Computed values

We ran r2SCAN ΔSCF on an In atom (with a share of the trapped electrons; neighbours O at 2.09, 2.12, 2.27 and 2.54 Å; nearest metal Zn at 2.54 Å; 5.04 Å from the defect) at interstitial H (charge -1; as a hydroxyl; nearest metals Zn at 2.3 Å, Zn at 2.4 Å, Zn at 2.5 Å, Zn at 2.6 Å and In at 2.8 Å) in amorphous In-Ga-Zn-O (In:Ga:Zn = 2:1:3) (remark: not checked against measurements; a learned potential made the glass; metals trap two of the electrons, and in HSE06 such forms are almost never as stable as charge +1; includes a lasting rearrangement of the glass; without the cell's charged background, about 0.2 eV higher per unit of positive charge) and found that its ΔBE(In 3d) relative to the In mean in the defect-free film is -0.49 eV.

When the reaction Co(iPr-amd)2* → Co(iPr-amd)* + iPr-amd* on Co/Si-terminated CoSi2(110) (iPr-amd: N,N'-diisopropylacetamidinate) is calculated with RPBE//rev-vdW-DF2 (remark: the surface itself rearranges; may be bound too weakly, as this method favours another spin; DFT didn't follow the whole path; further bonds break past the saddle), the transition-state energy relative to the gas-phase reactant is 1.41 eV.

When the aqueous conversion of [Cr(C2H8NO)(OH)(H2O)4]³⁺ (octahedral, quartet, ligand bound by 1 alcohol OH, protonated at amine N and coordinated alcohol O) to [Cr(C2H7NO)(H2O)5]³⁺ (octahedral, quartet, ligand bound by 1 alcohol O, protonated at amine N) (balanced by liquid water; ligand, in any protonation state: ethanolamine) is calculated with PBE0-D3(BJ)/SMD//B3LYP-D4 with no outer waters (remark: not checked against measurements), the standard ΔG at 25 °C is -0.1 kJ/mol.

When an ordered monolayer of the phosphonic acid C6H7O3P (R-PO(OH)2 → RPO3* + H2, R = phenyl) on bare Pt(111) (5 molecules per nm², 2 per cell) is calculated with optB88-vdW on rev-vdW-DF2 geometries (remark: not checked against measurements; noisy by about 0.05 eV), the surface work function prior to functionalisation is 5.98 eV.